Computed values

[PBEsol] (001) ordered Sn0.5Ge0.5 surface (space group Pmma, #51), 12.3 Å slab, dangling bonds saturated with H: distance between the slab's top and bottom atomic planes, not counting H = 10.48 angstrom, smallest separation between two non-hydrogen atoms = 2.537 angstrom